Computed values

When an isolated neutral P–In atom pair (lowest electronic state found, spin-unrestricted) is calculated with scalar-relativistic r²SCAN, the 2M_S at R = 0.7 Å is 0.00, the 2M_S at R = 0.8 Å is 0.00, the 2M_S at R = 0.9 Å is 0.00, the 2M_S at R = 1 Å is 0.00, the 2M_S at R = 1.1 Å is 0.00 and the 2M_S at R = 1.2 Å is 0.00.
When the gas-phase dissociative electron attachment e⁻ + SnMe2(NMe2) → SnMe(NMe2)⁻ + CH3 is calculated with PBE0-D3(BJ)//ωB97X-D3(BJ) (remark: not checked against measurements), the 0 K thermochemical threshold energy is 0.77 eV.
When CHNC(ads) → CH(ads) + CN(ads) on IrSi(011) with Si termination, axes b < a < c is calculated with harmonic transition-state theory on rev-vdW-DF2 (remark: this method missed its lab check on barriers), the log10(k$_{f}$/s⁻¹) at 200 °C is 2.6, the log10(k$_{f}$/s⁻¹) at 300 °C is 4.4, the log10(k$_{f}$/s⁻¹) at 400 °C is 5.7 and the log10(k$_{rev}$/s⁻¹) at 300 °C, per site at unit coverages is 7.4.
We ran HISS on O_i point defect near the interface of a-HfO$_{2}$ on a-InGaZn$_{4}$O$_{7}$ (1.2 Å into the amorphous HfO2 from interface 1, bonded to 2 O at charge +2, bonded to 2 Hf + 1 Zn at charge -2) (remark: one site in one model; the defect moves or rebonds away from this site; its depth differs with its charge; the same calculation in HSE06 missed its lab check) and found that its Hubbard U of the defect level, U_eff, with q = +1 as the middle charge state is -1.27 eV.
We ran harmonic transition-state theory on r²SCAN+rVV10//rev-vdW-DF2 on the loss of one H atom from adsorbed CHCHCHCO to the Ru(0001) surface, leaving CCHCHCO* and H* (remark: the same calculation in rev-vdW-DF2 missed its lab check on barriers) and found that its log10(k$_{f}$/s⁻¹) at 200 °C is 11.4, its log10(k$_{f}$/s⁻¹) at 300 °C is 11.7, its log10(k$_{f}$/s⁻¹) at 400 °C is 12.0 and its log10(k$_{rev}$/s⁻¹) at 300 °C, per site at unit coverages is 7.4.
When the reaction Si2H6(g) → Si2H5* + H* (dissociative adsorption) at the two atoms of one dimer (bare Si and bare Si) on otherwise Cl-saturated Si(001)(2×1) (2.36 nm² cell) is calculated with RPBE//r²SCAN+rVV10 (remark: not checked against measurements), the E$_{ads}$ before reaction (negative = bound) is -0.01 eV and the reaction energy with the separated reactants as the zero of energy, to the product is -1.55 eV.
We ran transition-state theory on CCSD(T)//PBE0-D3(BJ) on the gas-phase reaction SiH2I2 + H2O → SiHI2(OH) + H2 (remark: not checked against measurements; the barrier from the reactants' complex may be much higher) and found that its log10 k$_{eff}$ (s⁻¹) per molecule at 100 Pa co-reactant pressure and 200 °C is -13.4, its log10 k$_{eff}$ (s⁻¹) per molecule at 100 Pa co-reactant pressure and 300 °C is -10.6 and its log10 k$_{eff}$ (s⁻¹) per molecule at 100 Pa co-reactant pressure and 400 °C is -8.6.
We ran r²SCAN+rVV10//rev-vdW-DF2 on cyclo[C(CHCH)CHCHCHCH]* on Mo(110) (remark: the same calculation in rev-vdW-DF2 missed its lab check) and found that its formation energy relative to CH$_{4}$(g) and H$_{2}$(g) is 5.52 eV.
When the reaction Al* + 3 F* + 2 Sn(acac)2(g) → AlF(acac)2(g) + 2 SnF(acac)(g) at the added Al atom (originally bonded to 5 F) on alpha-AlF$_{3}$ (01$\bar{1}$2) slab with one surplus AlF$_{3}$ formula unit on the surface (1.92 nm² cell) is calculated with rev-vdW-DF2//r²SCAN+rVV10 (remark: r2SCAN+rVV10 missed its lab check on which materials etch), the overall energy of reaction per atom etched is 1.46 eV.
When the gas-phase dissociative electron attachment e⁻ + HiPr-amd → iPr-amd + H⁻ (parent molecule: N,N'-diisopropylacetamidine) is calculated with ωB97M-V//ωB97X-D3(BJ) (remark: not checked against measurements), the 0 K thermochemical threshold energy is 3.31 eV.
We ran ωB97M-V/SMD//B3LYP-D4 on nucleophilic cleavage of the Ge–H bond in Ge(GeH$_{3}$)$_{2}$(OH)–H (a cluster model for Ge) by the F⁻ anion in aqueous media (3 further explicit waters, etchant at 1 mol/L, direct path with no adduct) (remark: this method missed its lab check; the change with temperature is unreliable; rough, as its top isn't a saddle; ωB97M-V's barriers for Ge and SiGe are far above those from measured etch rates) and found that its maximum Gibbs energy rise from the reactants or any minimum to a later transition state at 80 °C is 157.2 kJ mol⁻¹ and its log10 of the Eyring rate constant per bond (s⁻¹) at 80 °C and 1 M etchant is -10.4.
We ran TASK on r²SCAN geometries on heavily doped InP (F-43m) with 3.12% substitution of In by C ([C] = 6.1×10²⁰ cm⁻³) (periodic array of neutral dopants, at the undoped r2SCAN+rVV10 lattice, site symmetry 3m, no spin-orbit coupling) (remark: not checked against measurements; another form is close in energy, and other methods may prefer it) and found that its calculated VBM-referenced mean energy of the in-gap impurity band (IB) for minority spin is 1.33 eV, its calculated minority-spin in-gap impurity band minimum (energy above the VBM) is 1.23 eV, its calculated in-gap impurity band (IB) upper edge for minority spin (VBM = 0) is 1.38 eV, its fractional occupancy of the in-gap impurity band in the minority-spin channel is 0.0 %, its C-projected weight of the in-gap impurity band (minority spin) is 29 % and its projection of the spin-down (minority) in-gap impurity band onto the atoms adjacent to C is 16 %.
When the reaction CH3CH2CH2CH2* → CH3CH2CH2CH* + H* on Al/Rh-terminated RhAl(110) is calculated with r²SCAN+rVV10//rev-vdW-DF2 (remark: the same calculation in rev-vdW-DF2 missed its lab check), the activation energy from the adsorbed reactant is 0.68 eV.
We ran HSE06+rVV10 on r²SCAN+rVV10 geometries on one Sc atom on free-standing pristine monolayer 1H-WS2 (remark: the same calculation in r2SCAN+rVV10 missed its lab check) and found that its depth of the deepest binding site below the free-atom energy (positive if bound) is 1.43 eV and its saddle-point energy for passing through, measured from the free-atom limit is 2.03 eV.
We ran optB88-vdW//rev-vdW-DF2 on the decomposition of MoCl$_{5}$* to MoCl$_{4}$* + Cl* over silicon-terminated tetragonal MoSi$_{2}$(112) with preadsorbed molybdenum (19.4 atoms/nm²) (1.24 nm² cell) (remark: the same calculation in rev-vdW-DF2 missed its lab check on clean surfaces' barriers; the saddle has no imaginary mode on a rigid slab; the clean surface's value is doubtful; further bonds break past the saddle) and found that its ΔΔE_TS (covered − clean, each vs. gas phase) is -4.60 eV.
We ran transition-state theory on r²SCAN+rVV10 on the reaction Mo(C6H6)2 → Mo(C6H6)* + C6H6 on a-Si$_{3}$N$_{4}$ surface bearing 4.3 NH$_{2}$ groups and 4.3 NH groups per nm² (1.16 nm² cell, gas at 10 Pa) (remark: this method missed its lab check on sticking probabilities; a lower path may exist; its edge-sharing tetrahedra may be unusually reactive; one patch of a glass that a learned potential made; the saddle may be that of another motion; the slab has a lower form) and found that its Arrhenius activation energy of the reaction from the adsorbed state at 250 °C is 2.08 eV, its log10 of the frequency factor for reaction of the adsorbed molecule in s⁻¹ at 250 °C is 12.5, its log10 of the surface reaction rate constant relative to the adsorbed state, k in s⁻¹, T = 250 °C is -7.5 and its decadic logarithm of the reverse reaction rate constant, k in s⁻¹, at 250 °C is 3.6.
We ran r²SCAN on O$_{i}$ migration in cubic TiN in Fm$\bar{3}$m (at the highest saddle for diffusion in three dimensions, O next to 1 N and 3 Ti) and found that its energy ħω of the lower of the two O modes transverse to the diffusion path (frozen lattice) is 75 meV and its higher vibrational energy ħω of O perpendicular to the migration path (host atoms fixed) is 75 meV.
When the surface reaction CCHCHCHCCHCHC_ads → CHCHCHC_ads + CCHCHC_ads on Rh(111) with an I precoverage of 3.0 × 10¹⁴ atoms/cm² (1.01 nm² cell) is calculated with r²SCAN+rVV10//rev-vdW-DF2 (remark: the same calculation in rev-vdW-DF2 missed its lab check on clean surfaces' barriers; the slab's lower magnetic state isn't used), the activation energy from the adsorbed reactant is 1.26 eV, the E$_{a}$ of the reverse step, with the products adsorbed apart as the reference is 1.55 eV and the ΔΔE_TS (covered − clean, each vs. gas phase) is 0.69 eV.
When the gas-phase abstraction Ir(MeCp)(chd) + NH2 → Ir(cyclo[C(CH2)CHCHCHCH])(chd) + NH3 (chd: 1,3-cyclohexadiene) is calculated with ωB97X-D3(BJ), the bond length r(C–H) (reactant 1, reacting bond) is 1.10 angstrom, the Mayer bond index for the C-H bond that reacts in the first reactant is 0.96, the atomic charge of Ir in the first reactant from Hirshfeld population analysis is 0.15 e and the Hirshfeld partial charge on C at the reaction center of the first reactant is -0.11 e.
We ran PBEsol on the band of the O-H stretch of weakly hydrogen-bonded OH bonded to three La (one mode per cell) on (0001)-oriented hexagonal La$_{2}$O$_{3}$ with a hydroxylated surface (OH coverage: 10.0 nm⁻²) (1.2 nm² cell) (remark: one of several forms of this termination) and found that its average bond length for the stretching mode is 0.983 angstrom.
When one Ag atom on free-standing monolayer 1H-MoSe2 with one Se vacancy in the upper face (where it lands from above) is calculated with r²SCAN+rVV10, the Ag Bader charge is 0.05 e, the m$_{Hirshfeld}$(Ag) is 0.06 μ_B, the total magnetisation is 1 μ_B and the nearest-neighbor Ag–Mo distance is 2.78 angstrom.
When the initial uptake of bis(ethylcyclopentadienyl)ruthenium after the inhibitor trimethoxy(propyl)silane (100 Pa; a layer with a one-molecule gap in each cell wherever it stays) on bare Ru(0001) versus AlN(0001), with NH2 on three in four of the top Al atoms and NH3 on the rest (precursor at 10 Pa) is calculated with transition-state theory on r²SCAN+rVV10 (no better than guessing on published processes) (remark: this method missed its lab check on sticking probabilities; first steps on ideal surfaces, not a film's selectivity; this approach missed its lab check on selectivity; uptake on AlN may be too low), the lg of the substrate-to-substrate uptake rate ratio, Ru(0001) divided by AlN, T = 150 °C is 36.6, the lg of the substrate-to-substrate uptake rate ratio, Ru(0001) divided by AlN, T = 250 °C is 30.5 and the lg of the substrate-to-substrate uptake rate ratio, Ru(0001) divided by AlN, T = 350 °C is 26.3.
When polar orthorhombic (Pca21) HfO$_{2}$ with Gd on 12.5% of the cation sites and Nb on 12.5% of the cation sites (stress-free, one quasi-random Hf24Gd4Nb4O64 cell, uniform polarization reversal with oxygen crossing the cation planes, through Pbcm) is calculated with r²SCAN+rVV10 (remark: 4f levels left out), the transition-state cell volume normalized per cation site is 33.12 Å^3 and the calculated E$_{gap}$ (at the transition state) is 3.44 eV.
When the gas-phase protolysis SiHCl3 + CH3OH → SiCl3OCH3 + H2 is calculated with ωB97X-D3(BJ), the S(products) − S(reactants) at 298 K and 1 bar is -38.5 J/(mol K) and the zero-point energy correction to the reaction enthalpy is -18.2 kJ mol⁻¹.